DFT results

| crystal | system | method | electron affinity (EA) [eV] |
|---|---|---|---|
| zinc-blende BP(110) surface | 8.0 Å film | DFT-r2SCAN | 5.1 |